First-principles data

Within r2SCAN ΔSCF on r2SCAN+rVV10 geometries, a surface Hf atom (bonded to 4 O, and to O of the adsorbate; 0.8 Å below the adsorbate-free surface's top heavy atom) beside intact adsorbed acetic acid on bare monoclinic HfO2(001) (coverage 0.95 per nm²) (remark: its lab check passed, but had no case like this; the surface is metastable, as it has a lower form; at best metastable, as a reacted form is lower; a bond of the surface opens; less sure for a transition metal in a compound) is found to have a ΔBE(Hf 4f7/2) vs. the substrate peak of -0.18 eV, a Hf 4f7/2 XPS shift due to initial-state effects, measured from the substrate's own peak of -0.46 eV and a final-state (screening) contribution to the Hf 4f7/2 binding energy shift from the substrate line of 0.28 eV.

A Hf atom (in C3H8HfN; bonded to N, and to 4 O of the surface) of the adsorbed product of the step O-H* + (O)2Hf(NEtMe)2* → (O)3Hf(NEtMe)* + HNEtMe (earlier: Hf(NEtMe)4 binds at O-H and loses NEtMe as HNEtMe, then the grafted group loses NEtMe as HNEtMe to another O-H) on amorphous SiO<sub>2</sub> with 4.1 OH groups/nm² (surface concentration Γ = 0.69 nm⁻²) was studied in HSE06 ΔSCF on r2SCAN+rVV10 geometries (remark: not checked against measurements; one small patch, and a learned potential made the glass; the surface is metastable, as it has a lower form; the product may have lower forms; less sure for a transition metal in a compound), where its Hf 4f7/2 binding energy shift relative to Hf bonded to 4 N in gas-phase Hf(NEtMe)4 equals 2.35 eV.